Simulation summary

* Mo2Mn5 (space group I4/mmm): GGA-PBEsol (remark: doubtful) lowest Γ-point phonon frequency excluding acoustic modes (imaginary reported as negative) 104.3 cm^-1